Q: What does optB88-vdW//rev-vdW-DF2 give for orthorhombic dimolybdenum carbide (remark: not checked against measurements)?
A: The heat of formation at 298 K from harmonic phonons is -0.167 eV/atom.